zinc-blende ZnTe, Cd-on-Zn substitution (CdZn), zero net charge; r²SCAN (remark: a lower structure may have been missed; this charge state may not be the stable one); isotropic on-site force constant of Cd 5.5 eV/Å²
4H-carborundum, Cd-on-Si substitution (CdSi), 4H, Si(h) site, q = -2; HSE (remark: from a small supercell, whose images affect the defect strongly); on-site force constant of Cd along the softest direction 16.3 eV/Å²; on-site IFC of Cd (intermediate axis) 16.7 eV/Å²; on-site force constant of Cd along the stiffest direction 16.7 eV/Å²